r²SCAN molecular dynamics predicts that the recoil ejection of P from the surface of uncovered InP(110) substrate (50° off-normal (outward) kick at a random open azimuth to the P with 3 P-In bonds to the surface, height 0.01 Å below the highest atom, 6.967 eV, one trajectory, 1.47 nm² cell, 0 K) has a greatest force pulling the P back of 1.75 eV/Å, a rise of the P at the greatest force of 1.58 Å, an angle of its flight from the normal (as the P comes clear) of 66 degrees, a kinetic energy of its lateral motion (as the P comes clear) of 0.83 eV, a kinetic energy of the slab (as the P comes clear) of 0.78 eV and a largest displacement in the slab (as the P comes clear) of 0.71 Å.